First-principles data

We ran rev-vdW-DF2 with HSE06 band edges on B on Li's site in ferroelectric LiNbO3 [R3c] (with the pure elements as reservoirs) (remark: not checked against measurements) and found that its defect formation enthalpy with the Fermi energy at midgap is -0.39 eV and its ground-state defect charge for E_F − E_V = E_g/2 is 2 e.

We ran rev-vdW-DF2 with HSE06 band edges on interstitial Ar in 2H-WSe2 [P63/mmc] (with the pure elements as reservoirs) (remark: a lower state may be missing; not converged with the cell's size; not checked against measurements) and found that its defect formation enthalpy with the Fermi energy at midgap is 3.48 eV and its ground-state defect charge for E_F − E_V = E_g/2 is 0.00 e.

When substitutional Al on the Ga site in ZnInGaO4 [R3m] (μ_i = μ_i(pure element) for every species) is calculated with r2SCAN with HSE06 band edges (remark: not checked against measurements), the defect formation enthalpy with the Fermi energy at midgap is -2.89 eV and the ground-state defect charge for E_F − E_V = E_g/2 is 0.00 e.

When substitutional Co on the B site in c-BAs (μ_i = μ_i(pure element) for every species) is calculated with hybrid DFT (HSE06) (remark: a hybrid suits this metal reservoir poorly; not checked against measurements), the defect formation enthalpy with the Fermi energy at midgap is 1.53 eV, the ground-state defect charge for E_F − E_V = E_g/2 is -1 e, the E_form at the VBM (q = +1) is 1.87 eV, the E_form at the VBM (q = 0) is 1.90 eV and the E_form at the VBM (q = -1) is 2.44 eV.

When substitutional Ge on the Zn site in zinc-blende ZnSe [F-43m] (μ_i = μ_i(pure element) for every species) is calculated with hybrid DFT (HSE06) (remark: not checked against measurements), the defect formation enthalpy with the Fermi energy at midgap is 2.48 eV, the ground-state defect charge for E_F − E_V = E_g/2 is 1 e, the E_form at the VBM (q = +2) is 0.17 eV, the E_form at the VBM (q = +1) is 1.26 eV and the E_form at the VBM (q = 0) is 2.58 eV.

When Hf on Al's site in InAl7N8 [Cm] (an ordered alloy, on the 4b site with 4 N neighbours at a mean 1.89 Å, with the pure elements as reservoirs) is calculated with hybrid DFT (HSE06) (remark: a lower state may be missing; a hybrid suits this metal reservoir poorly; not checked against measurements), the defect formation enthalpy with the Fermi energy at midgap is 0.13 eV, the ground-state defect charge for E_F − E_V = E_g/2 is 1 e, the E_form at the VBM (q = +1) is -2.14 eV and the E_form at the VBM (q = 0) is 2.24 eV.

When substitutional Sn on the Ga site in cubic GaAs (μ_i = μ_i(pure element) for every species) is calculated with rev-vdW-DF2 with HSE06 band edges (remark: not checked against measurements), the defect formation enthalpy with the Fermi energy at midgap is 0.97 eV and the ground-state defect charge for E_F − E_V = E_g/2 is 1 e.

We ran hybrid DFT (HSE06) on substitutional Si on the Ce site in ceria (CeO2) (μ_i = μ_i(pure element) for every species) (remark: a hybrid suits this metal reservoir poorly; not checked against measurements) and found that its defect formation enthalpy with the Fermi energy at midgap is 4.89 eV, its ground-state defect charge for E_F − E_V = E_g/2 is 0.00 e, its E_form at the VBM (q = +4) is -0.34 eV, its E_form at the VBM (q = +3) is 0.54 eV and its E_form at the VBM (q = 0) is 4.89 eV.

We ran r2SCAN with HSE06 band edges on substitutional Fe on the Ti site in tetragonal PbTiO3 (μ_i = μ_i(pure element) for every species) (remark: not checked against measurements) and found that its defect formation enthalpy with the Fermi energy at midgap is 5.29 eV and its ground-state defect charge for E_F − E_V = E_g/2 is -1 e.

We ran rev-vdW-DF2 with HSE06 band edges on Na at an interstitial site in tetragonal HfO2 (μ_i = μ_i(pure element) for every species) (remark: a lower state may be missing; not checked against measurements) and found that its defect formation enthalpy with the Fermi energy at midgap is 1.89 eV and its ground-state defect charge for E_F − E_V = E_g/2 is 1 e.

When Sc on Al's site in alpha-Al2O3 [R-3c] (with the pure elements as reservoirs) is calculated with r2SCAN with HSE06 band edges (remark: not checked against measurements), the defect formation enthalpy with the Fermi energy at midgap is -0.34 eV and the ground-state defect charge for E_F − E_V = E_g/2 is 0.00 e.

We ran r2SCAN+rVV10 with HSE06 band edges on H at an interstitial site in GeAsSe [Pnna] (μ_i = μ_i(pure element) for every species) (remark: a lower state may be missing; not checked against measurements) and found that its defect formation enthalpy with the Fermi energy at midgap is 0.65 eV and its ground-state defect charge for E_F − E_V = E_g/2 is 1 e.

When substitutional Sb on the Hf site in HfZrO4 [P-1] (chemically ordered alloy, elemental reservoirs (Δμ_i = 0 for all species)) is calculated with rev-vdW-DF2 with HSE06 band edges (remark: not checked against measurements), the defect formation enthalpy with the Fermi energy at midgap is 7.37 eV and the ground-state defect charge for E_F − E_V = E_g/2 is 1 e.

When P at an interstitial site in CdI2-type HfS2 (μ_i = μ_i(pure element) for every species) is calculated with r2SCAN+rVV10 with HSE06 band edges (remark: a lower state may be missing; the guest may have taken a host atom's site; not checked against measurements), the defect formation enthalpy with the Fermi energy at midgap is 1.20 eV and the ground-state defect charge for E_F − E_V = E_g/2 is 3 e.

When C on Se's site in γ-InSe [R3m] (on the 3a site with 3 In neighbours at a mean 2.65 Å, with the pure elements as reservoirs) is calculated with hybrid DFT (HSE06) (remark: not checked against measurements), the defect formation enthalpy with the Fermi energy at midgap is 5.05 eV, the ground-state defect charge for E_F − E_V = E_g/2 is -1 e, the E_form at the VBM (q = 0) is 5.37 eV and the E_form at the VBM (q = -1) is 5.62 eV.

We ran hybrid DFT (HSE06) on substitutional Gd on the Ge site in cristobalite-like GeSe2 [I-42d] (μ_i = μ_i(pure element) for every species) (remark: the guest's 4f shell is frozen; not checked against measurements) and found that its defect formation enthalpy with the Fermi energy at midgap is -2.59 eV, its ground-state defect charge for E_F − E_V = E_g/2 is -1 e, its E_form at the VBM (q = +1) is -2.75 eV and its E_form at the VBM (q = -1) is -1.36 eV.